First-principles data

- Mo2Se3Te (P2/m), sheet, 3 layers: HSE06+D3 (remark: doubtful) electron affinity (EA) 4.12 eV
- Nb₂W, (001)-oriented film, approx. thickness 10 Å, Ta instead of the outermost Nb: PBEsol nearest-neighbor distance averaged over all atoms 2.719 Å, height difference Δz between the highest and lowest atoms 7.872 Å, nearest-neighbour distance from a substitution site to the rest of the slab 2.696 Å
- (101̄1) Au surface (Fm3̄m), 12.1 Å thick layer: PET-OMat-S (machine-learned potential) γ_surf 0.63 J m-2; vs experimental value: Au (Fm-3m): mean surface energy = 1.4 J/m² (solid-vapor)
- (100) Pd₇CuAs₂ surface (I4/mmm), 7.9 Å thick layer: HSE06 work function φ 4.63 eV
- (110) MgZrPdCu surface (F4̄3m), 13.6 Å thick layer: optB88-vdW work function φ 3.95 eV
- Sb₂STe₂ (R3̄m), freestanding sheet, number of layers: 2: r2SCAN+rVV10 energy of cleavage 0.31 J m-2
- La₂Pt₃AgGe₄ (C222), Sb atom occupying a Ge lattice site (site 3 of 3), substitution level 1/12: r2SCAN+SOC electronic density of states near the Fermi level (within about 0.4 eV) 0.402 states/eV per atom
- Sc5RhGa4 (P4/mmm), (101) surface, 12.9 Å film: PBEsol γ_surf 1.62 J m-2
- Pb₅CdS₆ (P3̄m1): PBEsol Debye temperature from elastic wave velocities 219.3 K
- Fe₅PtPdNi₃ (P4mm): PET-OMat-S (machine-learned potential) G_VRH 91.97 GPa, VRH Young's modulus 226.2 GPa, C11 301.8 GPa, C12 11.35 GPa, C13 100.9 GPa, C33 224.8 GPa
- NaBa₃RuO₆ (R3̄c), K atom occupying a Ba lattice site, substitution level 1/12: r2SCAN+rVV10 (remark: not the ground state) total spin moment per cell 11 μB, maximum local spin moment 1.629 μB
- (112̄0) GdAl₂Si₂ surface (P3̄m1), 8.3 Å thick layer: EV93 electronic density of states near the Fermi level (within about 0.2 eV) 0.523 states/eV per atom, DOS spin polarization near EF 2.75 %, maximum local spin moment 6.853 μB
- ZrSn3S6Te2 (Cm), Br substituting for S (site 2 of 4), 1 in 12: r²SCAN ΔE_sub -0.39 eV
- (010) TaSiC₂ surface (Cm), 6.5 Å thick layer: r²SCAN γ_surf 1.99 J m-2
- Rb2OsCl4Br2 (I4/mmm), (101) surface, 11.6 Å film: mTASK valence band maximum below the vacuum level 5.03 eV
- Sc₆Ag₅Sn, (001)-oriented film, around 7 Å thick, {110} surface in the parent cubic setting, substitutional Mg on the outermost Ag sites: HSEsol electronic density of states near the Fermi level (within about 0.2 eV) 0.923 states/eV per atom